Computed values

Formula	System	Method	Remark	min. d(Ti–Ru), adsorbate Ti to surface Ru [Å]
Ti(NMe2)4 adsorbed on bare Ru(0001)	coverage 0.99 per nm², intact	rev-vdW-DF2	-	2.79
TiCl₄ on an initially clean (110) surface of RuAl	coverage 1.00 per nm², intact	rev-vdW-DF2	partly dissociated, with a bond stretched by over 18%; at best metastable, as a reacted form is lower in r2SCAN+rVV10	2.14